DFT results

| formula | symmetry | system | theory | remark | result |
|---|---|---|---|---|---|
| 4H-CSi | - | Ti_i defect, spin magnetic moments of 3 and 2 μB in charge states +1 and 0, respectively | HISS | the spin is unsure | ΔQ (+1/0) 0.79 amu^½ Å; largest atom displacement on changing charge state, +1/0 0.07 Å |
| diamond cubic Si | Fd-3m | N on Si's site, net spin 0 μB at charge +1 and 1 μB at charge 0 | r2SCAN | - | ΔQ (+1/0) 4.64 amu^½ Å; largest atom displacement on changing charge state, +1/0 0.58 Å |
| monoclinic HfO2 | P21/c | F on O's site next to a vacancy of O, on the O site with 3 Hf neighbours at a mean 2.08 Å and the O site with 3 Hf neighbours at a mean 2.08 Å, net spin 0 μB at charge +3 and 1 μB at charge +2 | r2SCAN | the pair isn't bound at some charges | ΔQ (+3/+2) 3.66 amu^½ Å; largest atom displacement on changing charge state, +3/+2 0.22 Å |
| β-N4Si3 | P6_3/m | C_i defect, spin magnetic moments of 1 and 2 μB in charge states +1 and 0, respectively, metastable in charge state +1 | DD-r2SCAN | - | ΔQ (+1/0) 8.56 amu^½ Å; largest atom displacement on changing charge state, +1/0 1.99 Å |
| alpha-quartz SiO2 | P3221 | Ir on Si's site, net spin 1 μB at charge -2 and 2 μB at charge -3, in a metastable form at charge -2 | HSE06 | the spin is unsure; an unsure charge correction | ΔQ (-2/-3) 4.41 amu^½ Å; largest atom displacement on changing charge state, -2/-3 0.39 Å |
| wurtzite GaN | P63mc | Mn on Ga's site next to a vacancy of Ga, net spin 5 μB at charge 0 and 4 μB at charge -1 | HSE06 | the spin is unsure | ΔQ (0/-1) 1.73 amu^½ Å; largest atom displacement on changing charge state, 0/-1 0.12 Å |
| diamond-cubic Ge | Fd-3m | Ag on Ge's site, net spin 1 μB at charge 0 and 2 μB at charge -1 | HISS | the spin is unsure | ΔQ (0/-1) 2.39 amu^½ Å; largest atom displacement on changing charge state, 0/-1 0.11 Å |
| GaInO4Zn | P2/m | Co_Ga defect, cation-ordered cell, M = 4 μB at charge 0, M = 3 μB at charge -1 | HSE06 | - | ΔQ (0/-1) 2.32 amu^½ Å; largest atom displacement on changing charge state, 0/-1 0.16 Å |